Computed values

RPBE ΔSCF on r²SCAN+rVV10 geometries gives a surface Rh atom (bonded to 9 Rh, and to N and Si of the adsorbate; 0.1 Å above the adsorbate-free surface's top heavy atom) beside reacted SiMe3(NHSiMe3) (split into C4H13NSi2 (on Rh) and 2 × CH3 (on Rh)) on pristine rhodium (111) substrate (coverage 1.01 per nm²) (remark: its lab check passed, but had no case like this; other products may be lower) an E<sub>B</sub>(Rh 3d5/2) (E<sub>F</sub> = 0, calibrated to one experimental line) of 307.09 eV and a XPS chemical shift of Rh 3d5/2 from the substrate component of -0.13 eV.